Simulation summary

[DFT-r2SCAN] sulfur substituted for aluminum at the symmetrical Σ11 (113)[11̄0] tilt boundary in Al₃Sc with the L1_2 structure, ground-state solute position, one solute per 1.11 nm² of boundary: nearest Sc neighbor distance of the S solute = 2.47 Å, nearest Al neighbor distance of the S solute = 2.65 Å, q_Bader of the S solute = -1.52 e, S solute Voronoi volume = 18.6 Å3